First-principles data

tetragonal GdZnAsO [#129], As_Gd^{0}, cell size N_atoms = 32 by PBEsol+SOC (remark: doubtful) → M_tot per cell 48.68 μ_B, largest atomic spin magnetic moment 6.717 μ_B, maximum absolute local orbital moment 0.041 μ_B
Mg2MnI6, v_Mg^{0} in a sheet, cell size N_atoms = 36 by r2SCAN+rVV10 → M_tot per cell 18 μ_B, largest atomic spin magnetic moment 4.616 μ_B
ilmenite-type magnesium metagermanate, As_Ge, on 1 of 8 sublattice sites by r2SCAN → M_tot per cell 0.999 μ_B, largest atomic spin magnetic moment 0.259 μ_B
monoclinic Rb3KCu2P2 [#6], v_Rb^{0} (site 2 of 3), cell size N_atoms = 32 by r2SCAN+rVV10 (remark: doubtful) → M_tot per cell 0.979 μ_B
ilmenite-type lithium niobate [#148], Fe_Li, on 1 of 8 sublattice sites by r2SCAN → M_tot per cell 3 μ_B, largest atomic spin magnetic moment 3.443 μ_B
CaAl2O4 [P21/m], Na substituting for Al (site 1 of 2), 1 in 8 by r2SCAN → M_tot per cell 2 μ_B, largest atomic spin magnetic moment 0.544 μ_B
CdI2-type nickel dioxide, Cd_Ni, x_Cd = 11.1% by r2SCAN+D3(BJ) → M_tot per cell 2 μ_B, largest atomic spin magnetic moment 0.309 μ_B
ZnO [F-43m], As substituting for O, 1 in 16 by LDA → M_tot per cell 0.994 μ_B, largest atomic spin magnetic moment 0.193 μ_B
wolframite-type scandium tantalate, vanadium-for-Sc substitution, on 1 of 4 sublattice sites by PBEsol+SOC → M_tot per cell 1.998 μ_B, largest atomic spin magnetic moment 1.769 μ_B, maximum absolute local orbital moment 0.086 μ_B
ZnS [P3m1], Sn substituting for S (site 8 of 8), 1 in 24 by r2SCAN+D3(BJ) → M_tot per cell 2 μ_B, largest atomic spin magnetic moment 0.371 μ_B
orthorhombic Sr3SSe2 [#71], v_S^{0}, cell size N_atoms = 30 by TASK → M_tot per cell 0.012 μ_B, largest atomic spin magnetic moment 0.001 μ_B
monoclinic K2Li2RhO4 [#12], Na_Li, x_Na = 25% by optB88-vdW → M_tot per cell 2 μ_B, largest atomic spin magnetic moment 0.564 μ_B
Heusler FeCo2Ga, Au_Fe, on 1 of 8 sublattice sites by TM (remark: doubtful) → M_tot per cell 38.24 μ_B
In3AlAs4 [Cm], neutral In-on-As antisite (site 4 of 8), 48-atom cell by HSE06 (remark: doubtful) → M_tot per cell 0.500 μ_B, largest atomic spin magnetic moment 0.072 μ_B
LiNiSO4F [P-1], Mn substituting for Li, 1 in 4 by PBEsol+U (remark: doubtful: the moment doesn't fit the electron count, so bands are partly filled on this k-mesh) → M_tot per cell 5.067 μ_B, largest atomic spin magnetic moment 4.716 μ_B
cubic YNi4In [#216], Fe_Ni, on 1 of 16 sublattice sites by HSE06 (remark: doubtful) → M_tot per cell 10.55 μ_B
ScZnCrO4 [Imma], neutral Zn vacancy, 28-atom cell by SOGGA → M_tot per cell 0.003 μ_B, largest atomic spin magnetic moment 2.266 μ_B
cubic Ca6ZrSe8 [#225], Ca_i^{0}, cell size N_atoms = 30 by AM05 (remark: doubtful: the moment doesn't fit the electron count, so bands are partly filled on this k-mesh) → M_tot per cell 0.797 μ_B, largest atomic spin magnetic moment 0.332 μ_B
Sr2MnS2F2 [P-4m2], Cr substituting for Mn, 1 in 4 by r2SCAN+rVV10 → M_tot per cell 1 μ_B, largest atomic spin magnetic moment 4.232 μ_B
rhombohedral zinc germanium nitride [#160], v_Ge^{0}, cell size N_atoms = 28 by PBEsol (remark: doubtful: the moment doesn't fit the electron count, so bands are partly filled on this k-mesh) → M_tot per cell 1.778 μ_B, largest atomic spin magnetic moment 0.740 μ_B
rhombohedral Mg2ScSbO6 [#146], v_Mg^{0} (site 2 of 2), cell size N_atoms = 40 by optB88-vdW → M_tot per cell 2 μ_B, largest atomic spin magnetic moment 0.238 μ_B
monoclinic vanadium pentoxide [#12], Cl_O (3-fold site), on 1 of 20 sublattice sites by PBEsol → M_tot per cell 1 μ_B, largest atomic spin magnetic moment 0.161 μ_B
ZnBi2F12, O_F (site 2 of 6) in a sheet, x_O = 2.78% by r2SCAN+D3(BJ) → M_tot per cell 1 μ_B, largest atomic spin magnetic moment 0.893 μ_B
monoclinic Ag2Ga2STe3 [#5], Sb_Te (site 1 of 2), on 1 of 12 sublattice sites by PBEsol (remark: doubtful: the moment doesn't fit the electron count, so bands are partly filled on this k-mesh) → M_tot per cell 0.889 μ_B, largest atomic spin magnetic moment 0.182 μ_B